{"formula": "Nb2TaSiGe5", "sg": "C2", "case": "+2.4% biaxial strain in the (001) plane", "xc": "PBEsol", "atomic volume [Å3/atom]": 16.2}
{"formula": "ZnGa2SiO6", "sg": "P-6m2", "case": "at 2 GPa", "xc": "rev-vdW-DF2", "atomic volume [Å3/atom]": 10.5}
{"formula": "intermetallic Sr2AuAl", "sg": "Amm2, #38", "xc": "HSE06", "atomic volume [Å3/atom]": 32.3}
{"formula": "Cd3STe2", "sg": "Imm2", "case": "-2% biaxial strain in the (001) plane", "xc": "r2SCAN+rVV10", "atomic volume [Å3/atom]": 30.8}